5L MoSe₂ (AbA/CaC/AbA/BcB/CaC), sites lettered from the bottom, anions in capitals / r2SCAN+rVV10 (remark: not checked against measurements) / interlayer binding energy (per interface): 21.73 meV/Å²
a 5-layer stack of WS2 in AbA BcB CaC AcA CaC stacking, sites lettered from the bottom, anions in capitals / rev-vdW-DF2 (remark: not checked against measurements; this method probably binds layers somewhat too strongly) / interlayer binding energy (per interface): 22.71 meV/Å²